triclinic ordered Cd0.75Zn0.125Hg0.125S0.75Te0.25 in P1, triclinic
functional: LC-ωPBE
remark: doubtful: it includes the strain energy of another functional's geometry
energy of mixing from Cd3ZnS3Te and Cd3HgS3Te in the Cm structure: -1.176 meV/atom